DFT results

Ga4NAsSb2 in R3m, rhombohedral by MACE-MPA-0 (machine-learned potential) => softest optical mode frequency at q = 0 (negative if unstable) 34.32 cm-1
platinum diselenide, two-dimensional crystal, on the lattice of HfSe2 by DFT (PBE) => softest optical mode frequency at q = 0 (negative if unstable) 169.1 cm-1
BaLiAgGeSe4 in I-4, +3% uniaxial strain along [001] by DFT (PBEsol) => softest optical mode frequency at q = 0 (negative if unstable) 38.34 cm-1
MgLa2P2Te in P-6m2, hexagonal by PET-OMat-S (machine-learned potential) => softest optical mode frequency at q = 0 (negative if unstable) 33.02 cm-1
InCu3O2 in R-3m, rhombohedral, +3.6% biaxial strain in the (0001) plane by CHGNet 0.3.0 (machine-learned potential) => softest optical mode frequency at q = 0 (negative if unstable) -38.72 cm-1
InGaS2 in R3m by PBE+D3(BJ) => softest optical mode frequency at q = 0 (negative if unstable) 56.79 cm-1
α-lithium nitride, +2% biaxial strain in the (0001) plane, other dimensions held by r2SCAN meta-GGA => softest optical mode frequency at q = 0 (negative if unstable) 69.27 cm-1, average ε∞ 5.129, zero-frequency electronic refractive index (directional average) 2.265 [measured: unstrained Li3N (P6/mmm): refractive index 2.12 (at 589 nm)]
Al6PAs2Sb3 in P3m1, trigonal, +2.25% biaxial strain in the (0001) plane by DFT-LDA => softest optical mode frequency at q = 0 (negative if unstable) 36.97 cm-1
inverse Heusler Mn2CoAl in F-43m, +2.4% biaxial strain in the (001) plane by DFT (PBEsol) (remark: doubtful) => softest optical mode frequency at q = 0 (negative if unstable) 237.8 cm-1
lithium chloride in P63mc, hexagonal by DFT (PBE) => softest optical mode frequency at q = 0 (negative if unstable) 74.97 cm-1, average ε∞ 2.457, zero-frequency electronic refractive index (directional average) 1.568, birefringence (ne − no) 0.010 [measured: LiCl (NaCl type, Fm-3m): refractive index 1.662 (at 589 nm, 291 K); LiCl (rocksalt, Fm-3m): electronic permittivity 2.7 (long-wavelength electronic)]
MgCdS2 in P3m1 by PET-OMat-S (machine-learned potential) => softest optical mode frequency at q = 0 (negative if unstable) 65.14 cm-1
B4 zinc(II) oxide by DFT (PBE) => softest optical mode frequency at q = 0 (negative if unstable) 92.36 cm-1
CaCdBr4 in P2/m by PBE+D3(BJ) => softest optical mode frequency at q = 0 (negative if unstable) 48.20 cm-1, average ε∞ 3.692, zero-frequency electronic refractive index (directional average) 1.921
K2AgSbCl6 in Fm-3m, cubic, at 1 GPa by DFT (PBEsol) => softest optical mode frequency at q = 0 (negative if unstable) -66.38 cm-1
SiGe in Pm, -3% uniaxial strain along [001], other dimensions held by GFN1-xTB (tight binding) => softest optical mode frequency at q = 0 (negative if unstable) 49.58 cm-1
NbGeSiO6 in P2, monoclinic by MACE-MPA-0 (machine-learned potential) (remark: doubtful: it relaxed to a cell whose proportions differ from the given one's by over 8%) => softest optical mode frequency at q = 0 (negative if unstable) -55.98 cm-1
GaAl2As3 in Imm2, orthorhombic by PET-MAD-S 1.6 (machine-learned potential) => softest optical mode frequency at q = 0 (negative if unstable) 88.50 cm-1
Pb2BiNbO6 in Pmm2, orthorhombic by MACE-MPA-0 (machine-learned potential) => softest optical mode frequency at q = 0 (negative if unstable) -118.5 cm-1
GaAlSb2 in P3m1, trigonal, -4.5% biaxial strain in the (11-20) plane by PET-OMat-S (machine-learned potential) => softest optical mode frequency at q = 0 (negative if unstable) 35.80 cm-1
Hg2SSe in Pmc21, orthorhombic by DFT (PBEsol) => softest optical mode frequency at q = 0 (negative if unstable) 20.42 cm-1
HgZn2SeTe2 in P3m1, trigonal, +1.5% biaxial strain in the (10-10) plane by PET-OMAD-S (machine-learned potential) => softest optical mode frequency at q = 0 (negative if unstable) 26.77 cm-1
RbAgI2 in P-3m1, trigonal by r2SCAN meta-GGA => softest optical mode frequency at q = 0 (negative if unstable) 39.57 cm-1
double perovskite barium yttrium tantalate in Fm-3m, cubic by DFT (PBEsol) => softest optical mode frequency at q = 0 (negative if unstable) -101.8 cm-1, average ε∞ 4.692, zero-frequency electronic refractive index (directional average) 2.166, birefringence (ne − no) 0.000
CdHgTe2 in P-4m2, tetragonal by DFT (PBEsol) => softest optical mode frequency at q = 0 (negative if unstable) 25.57 cm-1
ScInAl2N4 in P3m1, trigonal, -0.75% biaxial strain in the (11-20) plane by DFT (PBE) => softest optical mode frequency at q = 0 (negative if unstable) 83.71 cm-1, average ε∞ 5.912, zero-frequency electronic refractive index (directional average) 2.432
magnesium metasilicate ilmenite, -2% uniaxial strain along [0001] by PET-OMat-S (machine-learned potential) => softest optical mode frequency at q = 0 (negative if unstable) 281.2 cm-1
lanthanum(III) oxide in P-3m1, trigonal, -1.2% biaxial strain in the (10-10) plane by DFT-LDA => softest optical mode frequency at q = 0 (negative if unstable) 110.0 cm-1
wurtzite gallium(III) arsenide, +3% biaxial strain in the (0001) plane by Tersoff (force field) => softest optical mode frequency at q = 0 (negative if unstable) 102.4 cm-1
trigonal tellurium in P3121, trigonal, +1.5% biaxial strain in the (10-10) plane by revPBE+D3(BJ) => softest optical mode frequency at q = 0 (negative if unstable) 74.77 cm-1
magnesium silicon nitride in P3m1, trigonal by r2SCAN meta-GGA => softest optical mode frequency at q = 0 (negative if unstable) 219.2 cm-1
Ge7Si5 in Cm, monoclinic by Tersoff (force field) => softest optical mode frequency at q = 0 (negative if unstable) 104.4 cm-1
TaNiSi2 in Pmn21, orthorhombic by MACE-MPA-0 (machine-learned potential) => softest optical mode frequency at q = 0 (negative if unstable) 85.91 cm-1